Formula & Space group & Method & Theoretical energy band gap [eV] \\
\hline
Zn4P6N12Se & I-43m & GW (G₀W₀@r²SCAN) & 6.25 \\
Rb$_{2}$K$_{2}$SI$_{2}$ & #139 & HSE06 & 2.40 \\
K2Pu2ZrSe6 & C2/m & HSE06 & 1.40 \\
Mg$_{2}$Sn$_{9}$O$_{13}$ & #12 & HSE06 & 0.00 \\
Sr2YCu2NbO8 & P4/mmm & HSE06 & 2.23 \\
LaPoCl & #129 & HSE06 & 0.93 \\
Zr$_{2}$NiRuBi$_{2}$ & #122 & HSE06 & 0.69 \\
ZrRh$_{4}$Zn$_{2}$Si & #123 & r²SCAN & 0.00 \\
Ba$_{2}$Eu$_{2}$Bi$_{2}$O & #139 & r²SCAN+rVV10 & 0.00 \\
Ca$_{4}$IrZn & #15 & r²SCAN & 0.00 \\
ScFeRh$_{2}$Sb$_{2}$ & #31 & r²SCAN & 0.00 \\
Mn2V4O9 & C2/c & HSE06 & 0.00 \\
IrTeI & #11 & HSE06 & 1.38 \\
C$_{6}$H$_{16}$N$_{2}$O$_{7}$P$_{2}$Zn & #2 & HSE06 & 6.84 \\
Ti$_{4}$GaAl$_{5}$ & #83 & r²SCAN & 0.00 \\
CdSO3-II & P21/c & HSE06 & 4.96 \\